Q: What does r2SCAN ΔSCF on r2SCAN+rVV10 geometries give for a surface O atom (bonded to Hf, and to Hf of the adsorbate; accepting an H bond from O; level with the adsorbate-free surface's top heavy atom) beside the adsorbed product of the step O-Hf(C5H5)(NMe2)2* + O → O-Hf(C5H5)(NMe2)(NMeCH2)* + OH (earlier: HfCp(NMe2)3 binds at O-H and loses NMe2 as HNMe2) on hydroxylated (-111) face of monoclinic-phase HfO2 bearing 2.3 terminal and 2.3 bridging OH groups per square nanometer (0.76 nm⁻² coverage) (remark: its lab check passed, but had no case like this; the product may have lower forms)?
A: The BE(O 1s) relative to E_vac of the surface prior to adsorption (single-line experimental calibration) is 534.64 eV, the binding energy offset of the oxygen 1s photoemission peak from the substrate's own peak is -0.57 eV, the initial-state component of the O 1s binding energy shift with respect to the substrate line is -0.54 eV and the O 1s XPS shift due to final-state effects, measured from the substrate's own peak is -0.03 eV.